Computed values

interstitial B at the (211) twin boundary in C11b WSi2, most stable interstitial site, one solute atom per 0.85 nm² by r2SCAN (remark: not checked against measurements) → energy change on segregation from an interstitial site in bulk WSi2 (negative if energetically favourable) -1.71 eV
gas-phase dissociation Zr(NMe2)3(SMe) → Zr(NMe2)3 + SMe by r2SCAN-D4//ωB97X-D3(BJ) (remark: not checked against measurements) → BDE(0 K) 3.72 eV
an O vacancy with added H near the interface of amorphous ZrO2 on amorphous Al2O3, 0.9 Å into the amorphous Al2O3 from interface 1 by HISS (remark: one site in one model; includes a wider rearrangement of the stack; a nearby site is lower; a lower state of another sort isn't counted; not checked against measurements) → detachment energy of hydrogen as a free atom, with the charge state staying at +1 3.74 eV
H-doped Σ3 (112)[1-10] symmetric tilt grain boundary of fcc Ir, interstitial site, solute coverage 1.38 atoms/nm² by r2SCAN → smallest distance between an hydrogen atom and any iridium atom 1.76 angstrom, Bader charge of the H solute -0.09 e, expansion normal to the boundary relative to the clean boundary 0.03 angstrom
bixbyite In2O3 in Ia-3, Ga on In's site next to Mo on In's site, in its lowest form at each charge by r2SCAN (remark: its two charges lie on unlike sites or axes; one charge would lose its carrier to a band; not checked against measurements) → (1+/2+) defect level above the top of the valence band 1.85 eV, pressure coefficient of the (+2/+1) charge transition level with respect to the valence band edge -11 meV/GPa, pressure coefficient of the depth of the (+2/+1) charge transition level below the conduction band edge 45 meV/GPa
the reaction SiH2I2* → SiH2I* + I* on Co/Si-terminated CoSi(100) precovered with 3.4 CH2CHCH2 per nm², 1.17 nm² cell by r2SCAN+rVV10//rev-vdW-DF2 (remark: not checked against measurements; the layer rearranges into a higher form than its reference, and a lower one may exist; it may split as it lands; the slab's lower magnetic state isn't used) → surface reaction energy ΔE, each adsorbate in its own cell -1.04 eV
amorphous indium gallium zinc oxide with an atomic ratio of In:Ga:Zn = 1:3:6, O atom (bonded to 1 In and 2 Zn; 3.31 Å from the defect) at interstitial H (charge +1; as a hydroxyl; nearest metals Zn at 2.5 Å, Zn at 2.5 Å, Zn at 2.6 Å, Ga at 3.1 Å and In at 3.6 Å) by LAK on r2SCAN geometries (remark: such values missed their lab check; a learned potential made the glass; includes a lasting rearrangement of the glass) → nuclear quadrupole coupling constant C_Q of ¹⁷O 4.32 MHz
freestanding (001)-oriented antipolar Pbca Hf0.5Zr0.5O2 thin film with a thickness of 6 cation layers, indexed on a 10.0 × 5.2 × 5.1 Å cell, Hf and Zr in alternate planes, bare, doped with 2 N for O and 1 O vacancy per 53 Å² cell, dopants in the outermost cation layer by r2SCAN on r2SCAN+rVV10 geometries (remark: not checked against measurements; includes a lasting rearrangement of the host) → nitrogen doping energy ΔE for film + NH3 → doped film + H2O 2.532 eV per N, ΔE_vac(doped) − ΔE_vac(undoped) with ΔE_vac taken as dopant-side face minus far face 0.29 eV
a Si dangling bond (backed by three N) with added NH2 near the interface of Si3N4 on the polar faces of GaN, 1.0 Å into the amorphous Si3N4 from interface 2, the N face, (000-1), of GaN against Si3N4 by HISS (remark: one site in one model; a metastable level in HSE06; a lower structure may be missing; the carrier is trapped on other atoms nearby; the same calculation in HSE06 missed its lab check) → trap energy ET − EV for the +1/0 transition, with respect to the GaN valence band 1.23 eV
zinc-blende SiGe in F-43m, Pd on Si's site, an ordered alloy, charge -2, atom: Si with 4 Ge at 2.35 to 2.41 Å, 4.0 Å from the defect by HSE06 ΔSCF on r2SCAN geometries (remark: such values missed their lab check; the ground state's spin is unsure; one k-point can split like atoms by about 0.3 eV; the frozen core may make Si's shifts 10 to 20% too large) → ΔEB(Si 2p) relative to the perfect crystal -0.72 eV
Ru2Al3 in I4/mmm, Zn on Al's site, the lowest of the inequivalent sites, rich limits set by the pure elements or spontaneous vacancies, ignoring other compounds by PBEsol on r2SCAN geometries (remark: not checked against measurements) → solution energy of Zn under Ru-rich conditions, relative to bulk Zn 0.04 eV, solution energy of Zn under Al-rich conditions, relative to bulk Zn 1.16 eV
Si diffusion along the Σ19 (116)[1-10] symmetric tilt grain boundary in bcc W by PBEsol (remark: the same calculation in r2SCAN missed its lab check; may depend on the cell's width) → silicon interstitial or interstitialcy migration barrier in the [33-1] direction 4.58 eV
the reaction (CH3)3CNH2* → CH3C(CH2)(CH3)NH2* + H* on Rh(111) precovered with 1.9 (MeCp) per nm², 1.57 nm² cell by optB88-vdW//rev-vdW-DF2 (remark: the same calculation in rev-vdW-DF2 missed its lab check on clean surfaces' barriers; any barrier to entering the layer is left out) → TS energy vs. gas-phase reactant -0.43 eV
gas-phase oxidative addition of HBr at Rh(C2H4)(acac) to form RhH(C2H4)(acac)Br, acac: acetylacetonate by PBE0-D3(BJ)//ωB97X-D3(BJ) (remark: the same calculation in ωB97M-V missed its lab check on transition metals' reaction enthalpies) → ΔH of reaction at 298 K -140.0 kJ mol⁻¹
anatase TiO2 in I41/amd, vacancy of Ti, net spin 1 μB at charge -1 and 0 μB at charge -2, in a metastable form at charge -1 by HISS + one-dimensional multiphonon theory with HSE06 coupling (remark: one charge is never the lowest (negative U); the host also self-traps holes; from an extrapolated curve; near or past the s-wave limit, so it only shows fast capture; such values missed their lab check badly, and real capture can be far faster) → σp (direct multiphonon, 300 K, q = -2) 2.5e-14 cm²
gas-phase dissociation Zr(NMe2)(OH)3 → Zr(OH)3 + NMe2 by CCSD(T)//ωB97X-D3(BJ) (remark: not checked against measurements) → BDE(0 K) 3.75 eV
MgO:Zn (rock salt, 4 Zn_Mg in 16 f.u.), one quasi-random cell, stress-free, space group Fmm2, pseudocubic axes a ≤ b ≤ c, single domain at 0 K and fixed strain by r2SCAN+rVV10 with PBEsol's Born charges and ε∞ (remark: this method missed its lab check; r2SCAN+rVV10 misses the rise in permittivity seen in real (Be,Mg)O films) → average static permittivity ⟨εs⟩ 11.6, zero-frequency relative permittivity along a 11.6, static permittivity εb 11.6, static relative permittivity along the c axis 11.6
reaction Zr(CH3NCH2)(N(CH3)2)2(Cp)* → Zr(N(CH3)2)2(Cp)* + CH3NCH2* on Al-terminated D023-ZrAl3(110) by optB88-vdW//rev-vdW-DF2 (remark: this method puts whole depositions too far uphill) → surface reaction energy ΔE, each adsorbate in its own cell -0.47 eV
wurtzite gallium(III) nitride, defect pair of Ga-site Al and Ga-site Si, charge +1, Cs symmetry, local vibrational mode: the 8th highest of 9 found about its light atoms, in a phonon gap by r2SCAN (remark: its lab check passed, but had no case like this; further local modes may be missing) → harmonic vibrational wavenumber 390 cm^-1, harmonic wavenumber for ²⁸Si → ³⁰Si isotopic substitution at the Si atom of the defect 388 cm^-1
amorphous In-Ga-O with In:Ga = 2:1, O atom (bonded to 2 In and 2 Ga; 3.86 Å from the defect) at an O vacancy (charge +2; the missing O was bonded to 1 In and 2 Ga; nearest metals Ga at 2.1 Å, Ga at 2.2 Å, In at 2.3 Å, Ga at 3.2 Å and In at 3.5 Å) by LAK on r2SCAN geometries (remark: such values missed their lab check; a learned potential made the glass) → nuclear quadrupole coupling constant C_Q of ¹⁷O -2.16 MHz
hydroxylated m-HfO2(-111) with 2.3 terminal and 2.3 bridging OH per nm², reaction O-H* + Si3H8 → O-SiH2(SiH3)* + SiH4 (first ligand exchange), in-plane supercell area of 1.31 nm² by transition-state theory on rev-vdW-DF2//r2SCAN+rVV10 (remark: r2SCAN+rVV10 missed its lab check on barriers) → common logarithm of the rate coefficient in s⁻¹ for reaction from the adsorbed state at T = 300 °C 5.0, common logarithm of the rate coefficient in s⁻¹ for reaction from the adsorbed state at T = 400 °C 6.1
trimolybdenum silicide (Mo3Si) in Pm-3n, no. 223, B at a vacancy trap on the Mo sublattice, B coordination: 2 Si + 6 Mo, vacancy E_f included, B ref.: B2H6 with H2 evolved, Mo ref.: pure element by r2SCAN (remark: not checked against measurements) → energy of solution ΔE_sol (ZPE not included) 2.48 eV, zero-point-corrected energy of solution ΔE_sol 2.11 eV
fluorinated wurtzite ZnO(10-10), with 11.9 F per nm², Mo atom (bonded to 2 O and 2 Cl, and to O and F of the surface) of intact adsorbed MoO2Cl2, coverage 0.75 per nm² by PBEsol ΔSCF on r2SCAN+rVV10 geometries (remark: its lab check passed, but had no case like this; the surface is metastable, as it has a lower form; partly dissociated, with a bond stretched by over 18%; its calibration, in a metal, may not carry over; at best metastable, as a reacted form is lower; a bond of the surface opens; less sure, as electrons probably drifted into a level that the hole pulls down; functionals disagree widely; less sure for a transition metal in a compound) → Mo 3d5/2 binding energy (referenced to the vacuum level of the adsorbate-free surface, calibrated to one measured line) 238.49 eV
one gallium atom incorporated on the titanium sublattice of TiSi at 0.4 Å below the Si/Ti-terminated (210) face, in the b < c < a setting by BEEF-vdW on rescaled rev-vdW-DF2 geometries (remark: the same calculation in rev-vdW-DF2 missed its lab check on pure metals) → substitution energy E_sub with GaH3 gas minus 3/2 H2 as the Ga reservoir and solid Ti as the Ti reservoir 0.19 eV, E_segr from a like site at 5.1 Å depth to this site (negative if exothermic) -2.03 eV